Simulation summary

HSE06 run on monoclinic KVO4H2 (P21) finished: computed band-gap energy = 5.23 eV
r2SCAN run on tetragonal Al3Ir3La2 (P4/nmm) finished: computed band-gap energy = 0.00 eV